Simulation summary

LDA run on InScZnO4 [R3m], -1% biaxial strain parallel to (0001) finished: lattice constant a = 3.337 Å, lattice constant c = 26.33 Å, density = 5.673 g/cm³, mean distance to the nearest neighbour = 2.001 Å, shortest distance from Sc to its first shell of neighbours = 1.927 Å, longest distance from Sc to its first shell of neighbours = 2.119 Å